DFT results

With PBEsol, we obtain for CrPd3 (#139) (-2.4% (001) biaxial strain, out-of-plane dimension fixed) a net moment of 0.61 μB per atom.

With HSE06+D3(BJ), we obtain for TiSe2 (#166) (at p = 2 GPa) a density of states within about 0.2 eV of the Fermi level of 0.153 states/eV per atom and a mean Fermi velocity of 4.714 10⁵ m/s.

Calculations on HfV2Ta6C6 (#71) (-1.2% biaxial strain parallel to (010)) with r2SCAN (remark: doubtful: the average over energy may be far from the value at the Fermi level itself, and can even change the other way) yield a density of states within about 0.4 eV of the Fermi level of 0.438 states/eV per atom.

With r2SCAN+rVV10, we obtain for CS2 (#60) a hole mass (harmonic mean over directions) of 1.428 m_e.